First-principles data

According to r²SCAN, Mo at the Ir/β-Si3N4 coincidence phase boundary, (111) plane of Ir against (0001) plane of β-Si3N4 (lowest-energy site, one solute atom per 1.60 nm², 25:3 surface unit cell match, twist angle 30°, Si3N4 strain 3.2% and 3.2%) (remark: an idealized interface, with no sites tried inside the Si3N4) has a solute-to-nearest-N distance for the Mo solute of 2.00 Å, a solute-to-nearest-Ir distance for the Mo solute of 2.58 Å, a solute-to-nearest-Si distance for the Mo solute of 2.72 Å, a net atomic charge of the Mo solute (Bader) of 1.40 e, a m_Hirshfeld of the Mo solute of 0.00 Bohr magnetons and a Voronoi polyhedral volume of the Mo solute atom of 13.9 Å^3.